an additional O atom in a-Ta$_{4}$N (mean of the supercells, without zero-point correction) was studied in RPBE on rescaled r2SCAN geometries (remark: not checked against measurements; a most stable site has a host atom moved to another place, and a lower one may have been missed; for H in metallic glasses such barriers are mostly above the measured ones; a learned potential made the glass), where its diffusion energy barrier equals 1.86 eV.
Within r2SCAN meta-GGA, an In atom (bonded to 5 O; to 6 O without the defect; 2.52 Å from the defect) at an O vacancy holding two H (charge +2; as one H on metal and a hydroxyl; the missing O was bonded to 2 In, 1 Ga and 1 Zn; nearest metals Ga at 2.0 Å, In at 2.2 Å, Zn at 2.5 Å, In at 2.5 Å and Zn at 3.2 Å) in InGaZnO$_{4}$ in the amorphous state (remark: not checked against measurements; a learned potential made the glass; without the cell's charged background, about 0.2 eV higher per unit of positive charge; with the core hole its sign may differ) is found to have an In 1s binding energy shift in the initial-state approximation, relative to the In mean in the pristine film of 0.35 eV and an initial-state In 1s core-level shift (CLS) from the same atom's binding energy in the pristine structure of 0.38 eV.
ruthenium (10-10) surface, bare before adsorption, with 26.2 × 10¹⁴ O atoms/cm² adsorbed (surface unit cell of 0.92 nm²) was studied in r2SCAN+rVV10 (remark: a rebuilt layer, which a real surface needn't reach; r2SCAN+rVV10's magnetism here may be an artefact; this method missed its lab check on level shifts), where its surface work function equals 5.73 eV and its work function change upon surface modification equals 0.87 eV.
Si-substituted HfO$_{2}$ in the antipolar orthorhombic Pbca structure (6.25% of cation sites) with uncompensated vacancies on 3.12% of the O sublattice (unstressed, disorder represented by a single Hf$_{30}$Si$_{2}$O$_{62}$ quasirandom cell) was studied in r2SCAN+rVV10, where its crystal volume per cation-sublattice site equals 32.60 Å³.
the second TS on the Si-N cleavage pathway for the reaction between NH$_{2}$O⁻ and the silicon nitride model cluster Si(NHSiH$_{3}$)$_{2}$(OH)-NHSiH$_{3}$ (solvent: water) (3 further explicit waters, etchant at 1 mol/L, associative path; at this point: H transfer) was studied in ωB97M-V/SMD//B3LYP-D4, where its Wiberg index of the scissile Si–N bond to the leaving group equals 0.50, its IAO atomic charge at the Si centre equals 1.72 e and its net atomic charge of the leaving N from IAO population analysis equals -1.03 e.
The point defect $\mathrm{C_{i}}$ in low quartz (silicon(IV) oxide) (charge -1, C1 symmetry, local vibrational mode: the highest of 2, mainly a stretch of O-C) was studied in r2SCAN meta-GGA, where its mode kinetic energy fraction on the defect C equals 0.50, its normalized kinetic energy distribution (KED) weight in the mode for a neighboring O atom 1.34 Å away from the defect's C equals 0.39 and its angle of the mode eigenvector to the crystallographic c axis at the defect's carbon atom equals 60 °.
Within r2SCAN+rVV10, a free-standing (001)-cut membrane of rutile-structured SnO$_{2}$ (P42/mnm) comprising 5 cationic layers (clean surface) (remark: not checked against measurements) is found to have an average net cation charge from Bader analysis in cation layer 1 from the surface, mean of both surfaces of 2.34 e, an average net cation charge from Bader analysis in cation layer 2 from the surface, mean of both surfaces of 2.57 e and an average net cation charge from Bader analysis in cation layer 3 from the surface, mean of both surfaces of 2.59 e.
Within r2SCAN+rVV10, the reaction Si-N + H2O → Si-OH + H-N of one molecule with one Si-N bond in amorphous Si2N2O (at one 1.75 Å bond picked as typical, with the attacked Si bonded to 4 N, and the leaving N to 3 Si at angles of 109° and 121° to the bond) (remark: not checked against measurements; a learned potential made the glass) is found to have a relative energy ΔE of the reactant complex (free gas + empty glass = 0) of -0.38 eV.
the HF/Mo(110) adsorption system was studied in optB88-vdW//rev-vdW-DF2 (remark: the same calculation in rev-vdW-DF2 missed its lab check on binding energies), where its ΔG$_{ads}$ (harmonic approximation, 200 °C, 10 Pa) equals 0.61 eV, its ΔG$_{ads}$ (harmonic approximation, 300 °C, 10 Pa) equals 0.81 eV and its ΔG$_{ads}$ (harmonic approximation, 400 °C, 10 Pa) equals 1.00 eV.
Within r2SCAN meta-GGA, Se on Si's site next to interstitial O in diamond cubic Si (Fd-3m) (charge +2, Cs symmetry, local vibrational mode: the 2nd highest of 2, mostly of atoms other than the defect's O) is found to have a mode KE fraction on one Si (1.64 Å from defect O) of 0.46, a mode KE fraction on one Si (1.59 Å from defect O) of 0.43 and a mode kinetic energy fraction on the defect O of 0.08.
wurtzite AlN with Dy on 33.3% of the cation sites (stress-free, one quasi-random Al32Dy16N48 cell) was studied in DFT (PBEsol) (remark: the same calculation in r2SCAN+rVV10 missed its lab check), where its piezoelectric coupling coefficient k$_{t}$^2 equals 13.9 %.
An O atom (bonded to 3 Ga; 3.72 Å from the defect) at interstitial H (charge -1; as a hydroxyl; nearest metals Ga at 2.4 Å, Ga at 2.4 Å, Ga at 2.8 Å, Ga at 3.2 Å and Ga at 3.4 Å) in Ga$_{2}$O$_{3}$ in the amorphous state was studied in r2SCAN meta-GGA (remark: such values missed their lab check; a learned potential made the glass; metals trap two of the electrons, and in HSE06 such forms are almost never as stable as charge +1; includes a lasting rearrangement of the glass; the sign means little, as η is near 1), where its ¹⁷O quadrupole coupling constant (C_Q) equals 2.87 MHz and its quadrupolar asymmetry parameter η$_{Q}$ equals 0.95.